Calculated properties

When oxygen on Ir(111) at +6.5% strain is calculated with HSE06 (VASP, free layers: 2, layers: 4), the O adsorption energy at 1/4 ML coverage is -2.48 eV and the work-function change Δφ at 1/4 monolayer is 0.32 eV. When HF attack at the H2Si site of the hydrogen-terminated Si2O2 ring is calculated with CCSD(T) (PySCF, jul-cc-pV(D+d)Z), the reaction barrier is 0.342 eV. We ran r2SCAN (our DFT code, on a learned potential's structure, coarse mesh) on the Ru (10-12) GB containing a vacancy at its loose site and found that its average segregation energy per defect is -0.42 eV. We ran r²SCAN on Si0.5Ge0.5 contacted by an amorphous Ti0.62(Si,Ge)0.38 film incorporating gallium on silicon site 4 (adjacent to 6 Ti, 2 Ge and 2 Si, sample 4) and found that its ΔV (doped − undoped) is 1.66 Å3, its residual energy E_res after removing the dopant is 2e-05 eV and its magnitude of the volume change remaining once the dopant is removed is 0.032 Å3. When Si migration along O-Si⁴⁺-O at the Si(001)/SiO2 interface under +0.7% strain (model A, around site 18, Si-O-Si angles 144° and 154°) is calculated with r2SCAN (VASP, relaxed, arrangements: 3, test path: True), the migration barrier is 1.96 eV. When gallium replacing silicon at site 3 (surrounded by 2 Ti and 4 Si) in atomic plane 2 of sample 14 of an amorphous Ti0.50Si0.50 contact on silicon is calculated with HSE06+SOC, the segregation energy E_seg from the bulk is -1.57 eV and the shift in the Schottky barrier for electrons is 0.140 eV. When adsorbed oxygen on a single-layer Ru skin on Ir(111) (slab strained by +7%) is calculated with r2SCAN (VASP, free layers: 2, k points: 12, layers: 4), the O adsorption energy at 1/4 ML coverage is -3.59 eV and the adsorption energy of oxygen on increasing the coverage from 1/4 to 1/2 ML is -2.67 eV. When the Mo Σ11(332) GB with S substituted at its most open site and C at its most compressed site is calculated with r²SCAN, the excess volume ΔV/A is 1.16 angstrom and the area-specific resistance (ASR) is 1.283 fΩ m². When the +3.5%-strained Pt/Ir/Ru(0001) surface (one Pt layer) with adsorbed oxygen is calculated with the mean of r2SCAN and BEEF-vdW, the O adsorption energy at 1/4 ML coverage is -0.76 eV, the adsorption energy of oxygen on increasing the coverage from 1/4 to 1/2 ML is -0.4 eV, the differential O adsorption energy from 1/2 to 1 ML is 0.65 eV, the perpendicular stretch frequency ν⊥ of O adatoms at 1/4 ML is 435 cm-1 and the energy to exchange the top two layers with adsorbed oxygen is 0.013 eV/atom. When O adsorbed on monolayer W on Mo(110) is calculated with the mean of r2SCAN and BEEF-vdW, the O adsorption energy at 1/4 ML coverage is -4.09 eV, the adsorption energy of oxygen on increasing the coverage from 1/4 to 1/2 ML is -4.02 eV, the differential O adsorption energy from 1/2 to 1 ML is -3.52 eV, the work-function change Δφ at 1/4 monolayer is -0.08 eV, the perpendicular stretch frequency ν⊥ of O adatoms at 1/4 ML is 506 cm-1 and the energy to exchange the top two layers with adsorbed oxygen is -0.12 eV/atom. We ran BEEF-vdW (VASP, free layers: 2, k points: 12, layers: 4) on oxygen on a monolayer of Re on Pt(111) at +3% strain and found that its O adsorption energy at 1/4 ML coverage is -3.71 eV and its adsorption energy of oxygen on increasing the coverage from 1/4 to 1/2 ML is -3.43 eV. When the second configuration of the Ir Σ7(123) GB with P segregated to interstitial site 3 is calculated with r²SCAN, the excess volume ΔV/A is 0.617 angstrom and the area-specific resistance (ASR) is 0.707 fΩ m². We ran HSE06 (our DFT code, on a learned potential's structure, coarse mesh) on the W Σ5(310) GB with a vacancy at its small-volume site and found that its average segregation energy per defect is -3.85 eV. We ran HSE06 (our DFT code, on a learned potential's structure, mesh ang: 26) on a Σ11(332) grain boundary in Mo and found that its EGB is 2.176 J/m². We ran the mean of r2SCAN and BEEF-vdW on O* on -2%-strained Re_ML/Tc/Re(0001) and found that its O adsorption energy at 1/4 ML coverage is -3.41 eV, its adsorption energy of oxygen on increasing the coverage from 1/4 to 1/2 ML is -3.27 eV, its differential O adsorption energy from 1/2 to 1 ML is -2.84 eV, its work-function change Δφ at 1/4 monolayer is 0.21 eV, its perpendicular stretch frequency ν⊥ of O adatoms at 1/4 ML is 561 cm-1 and its energy to exchange the top two layers with adsorbed oxygen is -0.18 eV/atom. We ran r2SCAN (our DFT code, on VASP's structure) on a-Ti0.50Si0.50/Si contact sample #8 with Si-site P in the film (site #13, neighbors 6 × Ti, 1 × Si) and found that its segregation energy E_seg from the bulk is -1.40 eV and its shift in the Schottky barrier for electrons is -0.01 eV.